LDA predicts that ordered Ge2.5Si0.5N4 (R-3m, rhombohedral) (-3.6% [1-100] uniaxial strain, lateral dimensions fixed) (remark: doubtful) has a hole mass (harmonic mean over directions) of 0.902 m_e.